When orthorhombic RhPd3Sn2 (Pmc21, orthorhombic) is calculated with r2SCAN meta-GGA, the ratio of absorption cross-section to particle volume for a small sphere suspended in water at wavelengths of 400 to 700 nm is 19 μm²/μm³ and the ratio of absorption cross-section to particle volume for a small sphere suspended in water at wavelengths of 700 to 1350 nm is 4.5 μm²/μm³.
We ran r²SCAN+rVV10 on hexagonal La3RuBi (P63/mmc, hexagonal) and found that its ratio of absorption cross-section to particle volume for a small sphere suspended in water at wavelengths of 400 to 700 nm is 12 μm²/μm³ and its ratio of absorption cross-section to particle volume for a small sphere suspended in water at wavelengths of 700 to 1350 nm is 5.2 μm²/μm³.
When Hf2RuRh (Fm-3m) is calculated with r2SCAN meta-GGA, the ratio of absorption cross-section to particle volume for a small sphere suspended in water at wavelengths of 400 to 700 nm is 15 μm²/μm³ and the ratio of absorption cross-section to particle volume for a small sphere suspended in water at wavelengths of 700 to 1350 nm is 7.9 μm²/μm³.
We ran r2SCAN meta-GGA on monoclinic CuGeSiP3 (Cm, monoclinic) and found that its ratio of absorption cross-section to particle volume for a small sphere suspended in water at wavelengths of 400 to 700 nm is 4.8 μm²/μm³ and its ratio of absorption cross-section to particle volume for a small sphere suspended in water at wavelengths of 700 to 1350 nm is 0.81 μm²/μm³.
When Er5Ni3Al3Ge4 (Pmmn) is calculated with r2SCAN meta-GGA, the ratio of absorption cross-section to particle volume for a small sphere suspended in water at wavelengths of 400 to 700 nm is 13 μm²/μm³ and the ratio of absorption cross-section to particle volume for a small sphere suspended in water at wavelengths of 700 to 1350 nm is 4.3 μm²/μm³.
When tetragonal SrLa4Se5 (I4/mmm, tetragonal) is calculated with r²SCAN+rVV10, the ratio of absorption cross-section to particle volume for a small sphere suspended in water at wavelengths of 400 to 700 nm is 24 μm²/μm³ and the ratio of absorption cross-section to particle volume for a small sphere suspended in water at wavelengths of 700 to 1350 nm is 27 μm²/μm³.
We ran r2SCAN meta-GGA on θ-tantalum mononitride and found that its ratio of absorption cross-section to particle volume for a small sphere suspended in water at wavelengths of 400 to 700 nm is 5.5 μm²/μm³ and its ratio of absorption cross-section to particle volume for a small sphere suspended in water at wavelengths of 700 to 1350 nm is 1.8 μm²/μm³.
When cubic YMgRhPd (F-43m, cubic) is calculated with r2SCAN meta-GGA, the ratio of absorption cross-section to particle volume for a small sphere suspended in water at wavelengths of 400 to 700 nm is 28 μm²/μm³ and the ratio of absorption cross-section to particle volume for a small sphere suspended in water at wavelengths of 700 to 1350 nm is 5.7 μm²/μm³.